DFT (PBE) predicts that La5Cr3P [P63/mcm] has an E_form of 0.10 eV per atom. r2SCAN+rVV10 predicts that ordered MoSe1.75Te0.25 [Pm] (+4.5% (001) biaxial strain, out-of-plane dimension fixed) has a hole eff. mass (directional harmonic avg.) of 0.762 m_e. DFT (PBEsol) predicts that Ga3Al2As4Sb [R3m] (+0.8% biaxial strain in the (0001) plane) has an a-axis lattice constant of 4.111 angstrom, a unit cell dimension c of 49.83 angstrom, a density of 4.675 g/cm^3, a mean nearest-neighbour distance of 2.476 angstrom, a shortest bond length from Ga to its first coordination sphere of 2.456 angstrom and a maximum first-shell bond length around gallium of 2.641 angstrom. DFT (PBE) predicts that WTiO4 [I-4m2] (+2% (001) biaxial strain, out-of-plane dimension fixed) has a mean nearest-neighbour distance of 2.008 angstrom, a shortest bond length from W to its first coordination sphere of 2.006 angstrom and a maximum first-shell bond length around tungsten of 2.038 angstrom. rev-vdW-DF2 gives SnGe3S2Se2 [Pm] (-1.6% biaxial strain in the (001) plane) a calculated minimum direct band gap of 0.769 eV. r2SCAN+SOC gives ThOs2B2 [Fddd] (+1.5% biaxial strain parallel to (010)) a N(E) within ~0.2 eV of EF of 0.289 states/eV per atom. In experiments on unstrained Pt3Fe (Cu3Au type, Pm-3m), the ordered moment is 3.3 μB (for Fe, 0 K, saturation moment). DFT (PBEsol) gives Pt3Fe [Pm-3m] (keeping the Co3Fe lattice) a N(E) within ~0.2 eV of EF of 1.098 states/eV per atom, a ⟨vF⟩ of 3.719 10⁵ m/s, a DOS spin polarization near EF of -28.88 % and a maximum site-projected spin moment of 2.409 μB. PBE+U predicts that Ag6MnO5 [Cmcm] has an a-axis lattice constant of 10.71 angstrom, a b of 6.140 angstrom and a unit cell dimension c of 10.59 angstrom. DFT (PBEsol) gives a sheet of ZrNCl (-1.5% uniaxial strain in its plane, at right angles to a shortest lattice vector) a strain-induced change in total energy of 1.800 meV atom⁻¹ and a 2D uniaxial stress σ (positive in tension) of -1.924 N/m. DFT (PBEsol) gives NbWO5 [I4mm] a N(E) within ~0.2 eV of EF of 0.267 states/eV per atom. DFT (LDA) predicts that vacancy-ordered double perovskite Cs2SnCl6 [Fm-3m] has a lowest zone-centre optic mode frequency (negative when imaginary) of 63.36 cm^-1. DFT (r2SCAN) gives VTaC2 [P4/mmm] a N(E) within ~0.2 eV of EF of 0.486 states/eV per atom, a ⟨vF⟩ of 5.387 10⁵ m/s, a Voigt–Reuss–Hill shear modulus of 229.4 GPa, an E_VRH of 556.4 GPa, a C11 of 628.9 GPa and a C12 of 216.8 GPa.